Calculations on IrRhPt4Al4 [C2/m, monoclinic] with MACE-MPA-0 (machine-learned potential) yield a formation energy per atom of -0.8 eV atom⁻¹.
Calculations on CdSiF6 [R-3, rhombohedral] with r²SCAN+D3(BJ)-ATM yield a CBM effective mass of 0.60 m0.
With OFR2, we obtain for Co6SiGe2 [P-62m, hexagonal] a total magnetic moment per atom of 0.6 Bohr magnetons per atom.
Calculations on SnBi4S7 [P-3m1, trigonal] (-1.2% uniaxial strain parallel to [11-20]) with r²SCAN+rVV10 yield an average lateral strain of 0.405 %.
Calculations on Ti6InGa [P-6m2, hexagonal] (lattice fixed to that of Ti6InBi) with PBEsol yield a theoretical energy gap of 0.0 eV.
With HSE06, we obtain for Rh2PtGa [P4/mmm, tetragonal] a lowest q = 0 optical phonon frequency ν_opt (minus sign if imaginary) of 111.8 cm^-1.
Calculations on In3NAsSb [P3m1, trigonal] with HSE06 yield a D(E) averaged from about 0.2 eV below to about 0.2 eV above E_F of 0.142 states/eV per atom.
With HSE06, we obtain for TlCdRhCl6 [P312, trigonal] ((10-10)-plane biaxial strain: -1%) a lattice parameter c of 7.036 Å, a density ρ of 4.029 g/cm³, a ⟨d_NN⟩ of 2.471 Å, a minimum first-shell distance around Tl of 3.210 Å, a longest Tl–neighbour distance in the first coordination sphere of 3.244 Å and a strain perpendicular to the (10-10) plane of 0.840 %.
With HSE06, we obtain for HfTa2NbC4 [P4/mmm, tetragonal] a theoretical energy gap of 0.0 eV.
With HSE06, we obtain for Ca2SrHf2O7 [I4/mmm] a formation energy per atom of -3.3 eV atom⁻¹.
Calculations on CsNa2BiF6 [R3, rhombohedral] with HSE06 yield a lowest q = 0 optical phonon frequency ν_opt (minus sign if imaginary) of 58.41 cm^-1.
With GW (G0W0 from HSE06), we obtain for Al3SbAs2 [I-4m2, tetragonal] a theoretical minimum direct band gap of 2.253 eV.
With N12, we obtain for Be2HgZnTe4 [Pmm2, orthorhombic] a CBM effective mass of 0.28 m0.
Calculations on AlGaSSe2 [Cm, monoclinic] with PBEsol+D3(BJ) yield a theoretical energy gap of 1.4 eV.
With r²SCAN+D3(BJ)-ATM, we obtain for In4N2PSb [P3m1, trigonal] ((0001)-plane biaxial strain: -3%) a volume of 21 Å^3/atom.
With PBEsol+U, we obtain for CuInGeO4 [I-4, tetragonal] a D(E) averaged from about 0.2 eV below to about 0.2 eV above E_F of 0.553 states/eV per atom.